Calculated properties

formula & symmetry & case & method & remark & result \\
\hline
nitrided 4H-SiC/SiO2 stack with (0001) and (000-1) interfaces & - & Si atom (bonded to 1 H at 1.74 Å and 4 C at 1.90 to 1.98 Å; bonded to the added H; 3.2 Å into the 4H-SiC from the interface at the Si face (0001) of 4H-SiC) at interstitial H (charge -1; 2.5 Å into the 4H-SiC from the interface at the Si face (0001) of 4H-SiC) in a stack & HSE06 ΔSCF & atoms' shifts narrowly missed their lab check; one small model of the interface; the frozen core made Si's shifts 12% too large in test molecules & core-level Si 2p binding-energy shift (relative to the same atom without the defect) -0.58 eV \\
monoclinic HfO2(001) on amorphous SiO2 & - & Si atom (bonded to 4 O at 1.57 to 1.88 Å; 1.7 Å from the defect's centre; 3.8 Å into the amorphous SiO2 from the interface) at an O vacancy (charge +2; 4.6 Å into the amorphous SiO2 from the interface) in a stack & HSE06 ΔSCF & atoms' shifts narrowly missed their lab check; one small model of the interface; the frozen core made Si's shifts 12% too large in test molecules; not converged with the cell's size & core-level Si 2p binding-energy shift (relative to the mean line inside the amorphous SiO2 without the defect) 2.27 eV \\
SiO2/Si(110) stack & - & Si atom (bonded to 2 H at 1.48 to 1.50 Å and 2 Si at 2.33 to 2.34 Å; bonded to the added H; 0.1 Å into the Si from the interface) at interstitial H (charge -1; 1.3 Å into the amorphous SiO2 from the interface) in a stack & HSE06 ΔSCF & atoms' shifts narrowly missed their lab check; one small model of the interface; the frozen core made Si's shifts 12% too large in test molecules & core-level Si 2p binding-energy shift (relative to the same atom without the defect) -0.50 eV \\
HfO2/SiO2/strained-Si0.5Ge0.5(001) stack (Si in-plane lattice parameter) & - & Si atom (bonded to 4 Si at 2.35 to 2.37 Å; 2.8 Å from the defect's centre; 7.4 Å into the Si0.5Ge0.5 from the Si0.5Ge0.5/SiO2 interface at the channel's upper face) at interstitial H (charge -1; 7.2 Å into the Si0.5Ge0.5 from the Si0.5Ge0.5/SiO2 interface at the channel's upper face) in a stack & HSE06 ΔSCF & atoms' shifts narrowly missed their lab check; one small model of the interface; the alloy is an ordered stand-in; the frozen core made Si's shifts 12% too large in test molecules & core-level Si 2p binding-energy shift (relative to the mean line inside the Si0.5Ge0.5 without the defect) -0.29 eV \\
4H-SiC & P6_3mc, hexagonal & carbon-on-silicon antisite defect next to a nitrogen-for-carbon substitution (C_Si–N_C), 4H polytype, charge -1, on the Si site with 4 C at 1.88 to 1.89 Å and the C site with 4 Si at 1.88 to 1.90 Å, atom: Si with 1 N at 1.77 Å and 3 C at 1.88 to 1.89 Å, 1.8 Å from the defect & r2SCAN ΔSCF & such values missed their lab check; the frozen core may make Si's shifts 10 to 20% too large & core-level Si 2p binding-energy shift (relative to the same site in the perfect crystal) 0.00 eV; core-level Si 2p binding-energy shift (relative to the mean over Si's sites in the perfect crystal) 0.02 eV; initial-state part of the Si 2p shift (relative to the same site in the perfect crystal) -0.11 eV; final-state (screening) part of the Si 2p shift (relative to the same site in the perfect crystal) 0.11 eV \\
SiO2/GaN(1-100) stack & - & Si atom (bonded to 2 O at 1.61 to 1.68 Å, 1 N at 1.80 Å and 1 Si at 2.48 Å; 1.4 Å from the defect's centre; 0.8 Å into the amorphous SiO2 from the interface) at an O vacancy (charge 0; 1.4 Å into the amorphous SiO2 from the interface) in a stack & PBEsol ΔSCF on HSE06 geometries & atoms' shifts narrowly missed their lab check; one small model of the interface; the frozen core made Si's shifts 12% too large in test molecules & core-level Si 2p binding-energy shift (relative to the mean line inside the amorphous SiO2 without the defect) -1.27 eV; initial-state part of the Si 2p shift (relative to the mean line inside the amorphous SiO2 without the defect) -0.16 eV; final-state (screening) part of the Si 2p shift (relative to the mean line inside the amorphous SiO2 without the defect) -1.11 eV \\
SiO2 on Si0.75Ge0.25(110) strained to Si & - & Si atom (bonded to 1 H at 1.51 Å, 1 O at 1.72 Å and 3 Si at 2.36 to 2.45 Å; bonded to the added H; 0.4 Å into the Si0.75Ge0.25 from the interface) at interstitial H (charge -1; 0.1 Å into the Si0.75Ge0.25 from the interface) in a stack & PBEsol ΔSCF on HSE06 geometries & atoms' shifts narrowly missed their lab check; one small model of the interface; the frozen core made Si's shifts 12% too large in test molecules & core-level Si 2p binding-energy shift (relative to the same atom without the defect) -0.81 eV; initial-state part of the Si 2p shift (relative to the same atom without the defect) -0.82 eV; final-state (screening) part of the Si 2p shift (relative to the same atom without the defect) 0.01 eV \\
Si2N2O/Si(001) stack & - & Si atom (bonded to 2 N at 1.74 to 1.76 Å and 2 Si at 2.29 to 2.43 Å; 1.0 Å from the defect's centre; 2.6 Å into the amorphous Si2N2O from the interface) at an N vacancy (charge -1; 3.2 Å into the amorphous Si2N2O from the interface) in a stack & r2SCAN ΔSCF on HSE06 geometries & atoms' shifts narrowly missed their lab check; one small model of the interface; the frozen core made Si's shifts 12% too large in test molecules; includes this model's interface dipole & core-level Si 2p binding-energy shift (relative to the mean line inside the Si without the defect) 1.18 eV \\
a-SiO2/a-InGaZnO4 stack (model 2) & - & Si atom (bonded to 3 O at 1.63 to 1.64 Å and 1 N at 1.70 Å; bonded to the added N; 5.7 Å into the amorphous SiO2 from the other interface) at an O vacancy with added NH (charge 0; 6.3 Å into the amorphous SiO2 from the interface) in a stack & HSE06 ΔSCF & atoms' shifts narrowly missed their lab check; one small model of the interface; the frozen core made Si's shifts 12% too large in test molecules & core-level Si 2p binding-energy shift (relative to the mean line inside the amorphous SiO2 without the defect) -0.15 eV \\
SiO2/Si3N4 interface & - & Si atom (bonded to 1 O at 1.61 Å, 2 N at 1.67 to 1.81 Å and 1 Br at 2.19 Å; bonded to the added Br; 0.7 Å into the amorphous Si3N4 from the interface) at a Si dangling bond (backed by two N and one O) with added Br (charge 0; 0.2 Å into the amorphous SiO2 from the interface) in a stack & r2SCAN ΔSCF on HSE06 geometries & atoms' shifts narrowly missed their lab check; one small model of the interface; the frozen core made Si's shifts 12% too large in test molecules & core-level Si 2p binding-energy shift (relative to the same atom without the defect) 0.59 eV \\